DFT results

compound; system; functional; remark; result
reaction step from RuF5* and BH2* to RuF4* and BH2F* on the Ru(0001) facet; -; harmonic transition-state theory on r2SCAN+rVV10//rev-vdW-DF2; "the same calculation in rev-vdW-DF2 missed its lab check on barriers; a bond is so stretched that an adsorbate may be little more than its pieces; further bonds break past the saddle"; log10 of the reverse rate constant in s⁻¹ at 300 °C, per site at unit coverages -4.2
amorphous In-Zn oxide (In:Zn = 2:1); "In atom (bonded to 5 O; to 6 O without the defect; 2.36 Å from the defect) at an O vacancy holding one H (charge -1; as H on metal; the missing O was bonded to 3 In; nearest metals In at 1.5 Å, In at 2.1 Å, In at 2.4 Å, Zn at 2.4 Å and In at 3.6 Å)"; LAK on r2SCAN geometries; "such values missed their lab check, which had only other elements; a learned potential made the glass; it may ionize in a larger cell; metals trap two of the electrons, and in HSE06 such forms are almost never as stable as charge +1; includes a lasting rearrangement of the glass"; quadrupole coupling constant C_Q of ¹¹⁵In -371 MHz
pair of neutral I and Pt atoms in vacuum; lowest-energy state found, zero impact parameter, as a function of c.m. collision energy; scalar-relativistic r2SCAN; not checked against measurements; "distance of closest approach at 300 eV 1.024 Å; distance of closest approach at 1000 eV 0.769 Å; distance of closest approach at 3000 eV 0.566 Å"
the gas-phase silylation TaF5 + Si2Cl6 → Ta(SiCl3)F4 + SiCl3F; -; CCSD(T)//ωB97X-D3(BJ); not checked against measurements; enthalpy change from reactants to products at 298 K 33.7 kJ mol⁻¹